First-principles data

| formula | system | functional | remark | initial-state Ga 1s core-level shift (CLS) from the mean Ga binding energy in the defect-free film [eV] | initial-state Ga 1s core-level shift (CLS) from the same atom's binding energy in the pristine structure [eV] |
|---|---|---|---|---|---|
| amorphous form of Ga<sub>2</sub>O<sub>3</sub> | Ga atom (bonded to 5 O; 3.72 Å from the defect) at an O vacancy with one H 2.3 Å away (charge -1; as H on metal; the missing O was bonded to 3 Ga; the metals nearest to the vacant site are Ga at 1.0 Å, Ga at 1.7 Å, Ga at 3.0 Å, Ga at 3.5 Å and Ga at 3.6 Å) | DFT-r2SCAN | not checked against measurements; a learned potential made the glass; metals trap two of the electrons; includes a lasting rearrangement of the glass; without the cell's charged background, about 0.2 eV higher per unit of positive charge; with the core hole its sign may differ | -0.10 | -0.04 |
| a-Ga-Zn-O (cation ratio Ga:Zn = 2:1) | Ga atom (bonded to 4 O; 2.67 Å from the defect) at an O vacancy (charge +2; the missing O was bonded to 3 Ga; nearest metals Ga at 2.3 Å, Ga at 2.4 Å, Ga at 2.7 Å, Zn at 2.9 Å and Ga at 3.1 Å) | DFT-r2SCAN | not checked against measurements; a learned potential made the glass; includes a lasting rearrangement of the glass; without the cell's charged background, about 0.2 eV higher per unit of positive charge; with the core hole its sign may differ | 0.58 | 0.68 |
| a-Ga-Zn-O (cation ratio Ga:Zn = 5:1) | Ga atom (bonded to 4 O; 3.28 Å from the defect) at an O vacancy (charge 0; the missing O was bonded to 2 Ga and 1 Zn; nearest metals Ga at 1.6 Å, Ga at 1.7 Å, Zn at 2.6 Å, Ga at 3.0 Å and Ga at 3.3 Å) | DFT-r2SCAN | not checked against measurements; a learned potential made the glass; with the core hole its sign may differ | 0.41 | 0.17 |
| a-In-Ga-O (cation ratio In:Ga = 1:2) | Ga atom (bonded to 5 O; 3.85 Å from the defect) at an O vacancy (charge 0; the missing O was bonded to 3 In and 1 Ga; nearest metals In at 1.7 Å, Ga at 2.1 Å, In at 2.3 Å, In at 2.4 Å and Ga at 3.0 Å) | DFT-r2SCAN | not checked against measurements; a learned potential made the glass; with the core hole its sign may differ | -0.14 | 0.17 |
| a-InGaZnO (In:Ga:Zn = 2:1:3) | Ga atom (bonded to 4 O; 3.08 Å from the defect) at an O vacancy holding one H (charge -1; as H on metal; the missing O was bonded to 2 In and 1 Ga; nearest metals Ga at 2.0 Å, In at 2.4 Å, In at 2.4 Å, Zn at 3.1 Å and Ga at 3.1 Å) | DFT-r2SCAN | not checked against measurements; a learned potential made the glass; it may ionize in a larger cell; metals trap two of the electrons, and in HSE06 such forms are almost never as stable as charge +1; includes a lasting rearrangement of the glass; without the cell's charged background, about 0.2 eV higher per unit of positive charge; with the core hole its sign may differ | -0.07 | 0.07 |
| amorphous In-Ga-Zn oxide (In:Ga:Zn = 1:3:2) | Ga atom (bonded to 4 O; 3.96 Å from the defect) at an O vacancy (charge +2; the missing O was bonded to 1 In and 2 Ga; nearest metals Ga at 2.4 Å, In at 2.5 Å, Ga at 2.5 Å, Zn at 2.9 Å and Zn at 3.3 Å) | DFT-r2SCAN | not checked against measurements; a learned potential made the glass; without the cell's charged background, about 0.2 eV higher per unit of positive charge; with the core hole its sign may differ | -0.22 | -0.27 |
| a-Ga-Zn-O (cation ratio Ga:Zn = 1:2) | Ga atom (bonded to 4 O; 2.51 Å from the defect) at interstitial H (charge -1; as a hydroxyl; nearest metals Ga at 2.3 Å, Ga at 2.5 Å, Ga at 2.5 Å, Zn at 3.0 Å and Zn at 3.5 Å) | DFT-r2SCAN | not checked against measurements; a learned potential made the glass; metals trap two of the electrons, and in HSE06 such forms are almost never as stable as charge +1; without the cell's charged background, about 0.2 eV higher per unit of positive charge; with the core hole its sign may differ | 0.05 | 0.08 |
| amorphous In-Ga oxide (In:Ga = 1:5) | Ga atom (bonded to 4 O; to 5 O without the defect; 2.78 Å from the defect) at interstitial H (charge -1; as a hydroxyl; nearest metals Ga at 2.6 Å, In at 2.7 Å, Ga at 2.8 Å, Ga at 2.9 Å and Ga at 3.2 Å) | DFT-r2SCAN | not checked against measurements; a learned potential made the glass; metals trap two of the electrons, and in HSE06 such forms are almost never as stable as charge +1; includes a lasting rearrangement of the glass; without the cell's charged background, about 0.2 eV higher per unit of positive charge; with the core hole its sign may differ | 0.19 | 0.22 |
| a-In-Ga-O (cation ratio In:Ga = 3:1) | Ga atom (bonded to 4 O; 3.00 Å from the defect) at interstitial H (charge +1; as a hydroxyl; nearest metals Ga at 2.5 Å, In at 2.5 Å, Ga at 2.7 Å, In at 2.7 Å and Ga at 3.0 Å) | DFT-r2SCAN | not checked against measurements; a learned potential made the glass; includes a lasting rearrangement of the glass; without the cell's charged background, about 0.2 eV higher per unit of positive charge; with the core hole its sign may differ | -0.52 | -0.14 |
| amorphous In-Ga-Zn oxide (In:Ga:Zn = 2:3:1) | Ga atom (bonded to 4 O; 3.57 Å from the defect) at interstitial H (charge -1; as a hydroxyl; nearest metals Ga at 2.1 Å, Ga at 2.3 Å, In at 2.4 Å, Zn at 2.7 Å and Zn at 3.2 Å) | DFT-r2SCAN | not checked against measurements; a learned potential made the glass; the structure isn't a minimum in HSE06; metals trap two of the electrons, and in HSE06 such forms are almost never as stable as charge +1; without the cell's charged background, about 0.2 eV higher per unit of positive charge; with the core hole its sign may differ | 0.04 | -0.05 |
| a-InGaZnO (In:Ga:Zn = 1:4:1) | Ga atom (bonded to 4 O; 2.90 Å from the defect) at an O vacancy holding one H (charge -1; as H on metal; the missing O was bonded to 2 Ga and 1 Zn; nearest metals Zn at 1.6 Å, Ga at 1.7 Å, Ga at 1.9 Å, Ga at 3.2 Å and Ga at 3.2 Å) | DFT-r2SCAN | not checked against measurements; a learned potential made the glass; metals trap two of the electrons, and in HSE06 such forms are almost never as stable as charge +1; without the cell's charged background, about 0.2 eV higher per unit of positive charge; with the core hole its sign may differ | -0.25 | -0.05 |
| a-InGaZnO (In:Ga:Zn = 3:1:1) | Ga atom (bonded to 4 O; 3.54 Å from the defect) at an O vacancy (charge +2; the missing O was bonded to 3 In; nearest metals In at 2.2 Å, In at 2.5 Å, In at 3.1 Å, Ga at 3.5 Å and In at 3.5 Å) | DFT-r2SCAN | not checked against measurements; a learned potential made the glass; without the cell's charged background, about 0.2 eV higher per unit of positive charge; with the core hole its sign may differ | -0.03 | 0.06 |
| amorphous In-Ga-Zn oxide (In:Ga:Zn = 1:3:6) | Ga atom (bonded to 3 O; to 4 O without the defect; 1.26 Å from the defect) at an O vacancy with one H 4.0 Å away (charge -1; as H on metal; the missing O was bonded to 2 Ga and 2 Zn; the metals nearest to the vacant site are Ga at 1.3 Å, Zn at 1.8 Å, Zn at 2.0 Å, Zn at 3.1 Å and Ga at 3.6 Å) | DFT-r2SCAN | not checked against measurements; a learned potential made the glass; metals trap two of the electrons, and in HSE06 such forms are almost never as stable as charge +1; includes a lasting rearrangement of the glass; without the cell's charged background, about 0.2 eV higher per unit of positive charge; with the core hole its sign may differ | 0.11 | 0.28 |
| a-Ga-Zn-O (cation ratio Ga:Zn = 1:5) | Ga atom (with a share of the trapped electrons; neighbours O at 1.86, 1.90 and 1.92 Å; nearest metal Ga at 2.55 Å; 1.46 Å from the defect) at an O vacancy (charge 0; the missing O was bonded to 2 Ga and 1 Zn; nearest metals Ga at 1.5 Å, Ga at 1.5 Å, Zn at 2.1 Å, Zn at 3.0 Å and Zn at 3.4 Å) | DFT-r2SCAN | not checked against measurements; a learned potential made the glass; with the core hole its sign may differ | 0.30 | 0.29 |
| a-InGaZnO (In:Ga:Zn = 2:1:2) | Ga atom (bonded to 4 O; 3.36 Å from the defect) at an O vacancy (charge 0; the missing O was bonded to 2 Ga and 1 Zn; nearest metals Ga at 1.3 Å, Zn at 1.9 Å, Ga at 2.7 Å, Zn at 2.8 Å and In at 3.4 Å) | DFT-r2SCAN | not checked against measurements; a learned potential made the glass; includes a lasting rearrangement of the glass; with the core hole its sign may differ | -0.23 | 0.06 |
| a-Ga-Zn-O (cation ratio Ga:Zn = 1:1) | Ga atom (bonded to 4 O; 3.44 Å from the defect) at an O vacancy (charge 0; the missing O was bonded to 1 Ga and 2 Zn; nearest metals Zn at 1.4 Å, Ga at 1.7 Å, Zn at 1.9 Å, Ga at 3.1 Å and Ga at 3.4 Å) | DFT-r2SCAN | not checked against measurements; a learned potential made the glass; with the core hole its sign may differ | -0.11 | 0.07 |
| a-InGaZnO (In:Ga:Zn = 1:2:1) | Ga atom (bonded to 4 O; to 5 O without the defect; 2.38 Å from the defect) at interstitial H (charge +1; as a hydroxyl; nearest metals Ga at 2.3 Å, Ga at 2.4 Å, In at 2.8 Å, Ga at 2.9 Å and In at 3.0 Å) | DFT-r2SCAN | not checked against measurements; a learned potential made the glass; includes a lasting rearrangement of the glass; without the cell's charged background, about 0.2 eV higher per unit of positive charge; with the core hole its sign may differ | 0.26 | 0.31 |
| amorphous In-Ga-Zn oxide (In:Ga:Zn = 4:1:1) | Ga atom (bonded to 4 O; 3.44 Å from the defect) at an O vacancy holding one H (charge -1; as H on metal; the missing O was bonded to 4 In; nearest metals In at 1.8 Å, In at 2.1 Å, In at 2.5 Å, In at 2.5 Å and Ga at 3.4 Å) | DFT-r2SCAN | not checked against measurements; a learned potential made the glass; it may ionize in a larger cell; metals trap two of the electrons, and in HSE06 such forms are almost never as stable as charge +1; without the cell's charged background, about 0.2 eV higher per unit of positive charge; with the core hole its sign may differ | -0.25 | -0.11 |
| InGaZnO<sub>4</sub> quenched into the amorphous state at 3 K ps⁻¹ | Ga atom (bonded to 4 O; 3.96 Å from the defect) at interstitial H (charge +1; as a hydroxyl; nearest metals Ga at 2.4 Å, Zn at 2.5 Å, In at 2.6 Å, In at 3.1 Å and Zn at 3.1 Å) | DFT-r2SCAN | not checked against measurements; a learned potential made the glass; without the cell's charged background, about 0.2 eV higher per unit of positive charge; with the core hole its sign may differ | 0.27 | 0.06 |
| a-In-Ga-O (cation ratio In:Ga = 2:1) | Ga atom (bonded to 4 O; 3.59 Å from the defect) at interstitial H (charge -1; as a hydroxyl; nearest metals Ga at 2.5 Å, In at 2.5 Å, In at 2.9 Å, In at 2.9 Å and Ga at 2.9 Å) | DFT-r2SCAN | not checked against measurements; a learned potential made the glass; metals trap two of the electrons, and in HSE06 such forms are almost never as stable as charge +1; includes a lasting rearrangement of the glass; without the cell's charged background, about 0.2 eV higher per unit of positive charge; with the core hole its sign may differ | 0.14 | 0.14 |